r2SCAN predicts that an Y_Zr-F_i pair in m-ZrO2 (remark: Y_Zr–F_i can rearrange into a lower defect) has a metastable trap level Et − Ev (−/2−) of 0.93 eV.
r2SCAN predicts that C on N's site next to interstitial H in BN (space group F-43m) has a metastable trap level Et − Ev (−/2−) of 4.23 eV.